First-principles data

- B2CTe (space group I-42d): GGA-PBEsol shear modulus (Hill average) 143.1 GPa, Young's modulus (Hill average) 336.8 GPa, elastic constant C11 342.9 GPa, elastic constant C12 61.96 GPa, elastic constant C13 110.6 GPa, elastic constant C33 313.5 GPa